First-principles data

When hexagonal Hf2Pd7Pt6 (space group #193) is calculated with DFT-r2SCAN, the incompressibility is 216 GPa.
We ran r²SCAN+rVV10 on orthorhombic KIn2 (space group #74) and found that its incompressibility is 27 GPa.
When CsRb3MgBr6 (space group R-3c) is calculated with r²SCAN+rVV10, the incompressibility is 16 GPa.
When tetragonal CsTa26Nb4S4 (space group #123) is calculated with DFT-r2SCAN, the incompressibility is 111 GPa.